Calculated properties

compound  symmetry  theory  work function [eV]
Na6Zr14N21(0001) surface  P-3, No. 147  r2SCAN meta-GGA  1.88